Simulation summary

crystal & symmetry & system & theory & result \\
\hline
HfTiCu4Al2 & P-6m2 & - & BLYP & density of states N(E) averaged over approximately E_F ± 0.2 eV 0.399 states/eV per atom \\
Sr2NiCuSb2 & P-6m2 & +1.2% biaxial strain in the (0001) plane & HSE & density of states N(E) averaged over approximately E_F ± 0.2 eV 0.252 states/eV per atom; strain energy E_s 3.505 meV atom⁻¹; direction-averaged in-plane stress σ_ip (positive for tension) 1.760 GPa \\
MgAu3B & Pm-3m & - & BLYP & density of states N(E) averaged over approximately E_F ± 0.2 eV 0.293 states/eV per atom \\
1T-PdSe2 & P-3m1 & at 4 GPa & optPBE-vdW & density of states N(E) averaged over approximately E_F ± 0.2 eV 0.428 states/eV per atom; mean magnitude of the group velocity on the Fermi surface 5.689 10⁵ m/s \\
YRuZn & P-6m2 & - & BEEF-vdW & density of states N(E) averaged over approximately E_F ± 0.2 eV 0.417 states/eV per atom; mean magnitude of the group velocity on the Fermi surface 5.325 10⁵ m/s \\
Ta2Nb2AsN3 & Pmm2 & -1.6% biaxial strain in the (001) plane & BEEF-vdW & density of states N(E) averaged over approximately E_F ± 0.2 eV 0.182 states/eV per atom; strain energy E_s 11.50 meV atom⁻¹; direction-averaged in-plane stress σ_ip (positive for tension) -8.960 GPa \\
V2PdGa & P4/mmm & - & PBEsol+SOC & density of states N(E) averaged over approximately E_F ± 0.2 eV 0.957 states/eV per atom; mean magnitude of the group velocity on the Fermi surface 3.229 10⁵ m/s \\
InGaPSb & P3m1 & - & LDA (VWN) & density of states N(E) averaged over approximately E_F ± 0.2 eV 0.157 states/eV per atom; mean magnitude of the group velocity on the Fermi surface 3.294 10⁵ m/s \\